Computed values

| Crystal | Symmetry | System | Method | Remark | Quadrupole coupling eQVzz/h of ³³S [MHz] | Net spin on the atom (in its Voronoi cell) [electrons] |
|---|---|---|---|---|---|---|
| diamond cubic Si | Fd-3m | S_Si–Vac_Si pair, charge -1, spin 1/2, about Cs symmetry, nucleus: S with 3 Si at 2.31 Å, part of the defect, 3.76 Å from the atom with the most spin | PBEsol on HSE06 geometries | not a gapped ground state in this method; sensitive to the k-mesh | 22.5 | 0.018 |
| monoclinic InGaZnO4 | P2/m | S_O, Ga and Zn ordered in rows, charge +1, spin 1/2, on the O site with 2 Ga and 2 Zn at a mean 2.03 Å, about Cs symmetry, nucleus: S with 2 Ga at 2.25 Å and 2 Zn at 2.27 to 2.46 Å, part of the defect and with the most spin | DD-PBE0 on HSE06 geometries | this charge is never the stable one | -27.4 | 0.570 |
| beta-Si3N4 | P63/m | S on N's site, charge -2, spin 1/2, on the N site with 3 Si at a mean 1.74 Å, about C1 symmetry, nucleus: S with 2 Si at 2.21 to 2.22 Å, part of the defect, 2.21 Å from the atom with the most spin | PBEsol on HSE06 geometries | this charge is never the stable one | 12.8 | 0.133 |
| monoclinic HfO2 | P2_1/c | S_O, charge +1, spin 1/2, on the O site with 3 Hf at a mean 2.08 Å, about C1 symmetry, nucleus: S with 2 O at 2.35 to 2.58 Å and 4 Hf at 2.43 to 2.89 Å, part of the defect and with the most spin | PBEsol on HSE06 geometries | this charge is never the stable one | -28.7 | 0.491 |